Calculated properties

DFT (PBEsol) predicts that ZnMg3Se4 (Cmmm) has a volumetric mass density of 4.775 g/cm^3, an average nearest-neighbor distance ⟨dNN⟩ of 2.680 Å, a lattice constant a of 7.637 Å, a b of 10.84 Å, a c lattice constant of 3.816 Å and a ⟨d⟩ from the Se site to its 6 NNs of 2.703 Å. DFT (PBE) predicts that vacancy-ordered double perovskite K2PtBr6 (Fm-3m) has a volumetric mass density of 4.235 g/cm^3, an average nearest-neighbor distance ⟨dNN⟩ of 2.776 Å, a lattice constant a of 10.57 Å and a ⟨d⟩ from the Pt site to its 6 NNs of 2.500 Å. In the lab, K2PtBr6 (Fm-3m) shows a density of 4.57 g/cm³ (J1_1 type, X-ray density) and a = 10.36 Å (J1_1 (K2PtCl6 type)). DFT (PBE) gives ZnCdSe2 (P-4m2) a volumetric mass density of 5.235 g/cm^3, an average nearest-neighbor distance ⟨dNN⟩ of 2.548 Å, a lattice constant a of 4.204 Å, a c lattice constant of 6.027 Å and a ⟨d⟩ from the Se site to its 4 NNs of 2.589 Å. DFT (PBE) gives Cu2PbGeSe4 (I-4) a volumetric mass density of 5.756 g/cm^3, an average nearest-neighbor distance ⟨dNN⟩ of 2.518 Å, a lattice constant a of 5.887 Å, a c lattice constant of 12.03 Å and a ⟨d⟩ from the Cu site to its 4 NNs of 2.472 Å.